First-principles data

| Compound | Symmetry | Theory | Wavenumber of the lowest-lying optical phonon at the Brillouin zone centre (negative if imaginary) [cm^-1] |
|---|---|---|---|
| Ca2AgCuAs2 | P-6m2 | GGA-PBEsol | -25.44 |